Computed values

Crystal	Theory	Remark	Result
the reaction AlBrI2* → AlBrI* + I* on D023-ZrAl3(110)	non-spin-polarized r2SCAN+rVV10//rev-vdW-DF2 in VASP	the same calculation in rev-vdW-DF2 missed its lab check; these minima needn't be the lowest	forward barrier from the local minimum just before the transition state 0.029 eV; reverse barrier from the local minimum just after the transition state 0.233 eV
decomposition of adsorbed CHCHCH to adsorbed C2H2 and adsorbed CH on the Pt(111) surface	non-spin-polarized r2SCAN+rVV10//rev-vdW-DF2 in VASP	the same calculation in rev-vdW-DF2 missed its lab check; these minima needn't be the lowest	forward barrier from the local minimum just before the transition state 1.147 eV; reverse barrier from the local minimum just after the transition state 1.394 eV
CHNH2* → NH2* + CH* on Mo5Si3(110)	non-spin-polarized r2SCAN+rVV10//rev-vdW-DF2 in VASP	the same calculation in rev-vdW-DF2 missed its lab check; these minima needn't be the lowest	forward barrier from the local minimum just before the transition state 0.786 eV; reverse barrier from the local minimum just after the transition state 1.155 eV
the reaction AlHCl* → AlH* + Cl* on η2-CuAl(001)	non-spin-polarized r2SCAN+rVV10//rev-vdW-DF2 in VASP	the same calculation in rev-vdW-DF2 missed its lab check; these minima needn't be the lowest	forward barrier from the local minimum just before the transition state 0.455 eV; reverse barrier from the local minimum just after the transition state 0.356 eV
reaction H2O* + O* → 2 OH* on NiSi(010)	non-spin-polarized r2SCAN+rVV10//rev-vdW-DF2 in VASP	the same calculation in rev-vdW-DF2 missed its lab check; these minima needn't be the lowest	forward barrier from the local minimum just before the transition state 0.119 eV; reverse barrier from the local minimum just after the transition state 0.981 eV
reaction Ta((CH3)3CNH)(NH2)* + H* → Ta(NH2)* + (CH3)3CNH2* on ε-TaN(10-11)	non-spin-polarized r2SCAN+rVV10//rev-vdW-DF2 in VASP	the same calculation in rev-vdW-DF2 missed its lab check; these minima needn't be the lowest	forward barrier from the local minimum just before the transition state 2.094 eV